Crystal	Symmetry	Functional	Hill-averaged shear modulus GH [GPa]	Hill-averaged Young's modulus [GPa]	Poisson's ratio (Voigt–Reuss–Hill average)	Polycrystalline P-wave velocity [km/s]	Polycrystalline transverse sound velocity [km/s]	Debye characteristic temperature from elastic data [K]
TaNb2Bi3	Cm	PET-OMat-S+D3(BJ) (machine-learned potential)	40.05	108.6	0.356	3.823	1.810	214.8